Simulation summary

## InAsTe₃ (P2₁/m)
r²SCAN+rVV10 results
formation enthalpy: -0.19 eV/atom

## InW₃Te₃ (P6₃/m)
r²SCAN+rVV10 results
formation enthalpy: -0.08 eV/atom